Q: What does r²SCAN give for orthorhombic Pb7Cu8PdHo8 (Fmm2)?
A: The enthalpy of formation is -0.45 eV per atom.

Q: What does r²SCAN give for tetragonal AlCdAgTe3 (110) (I-42d)?
A: The γ_surf is 0.30 J m⁻².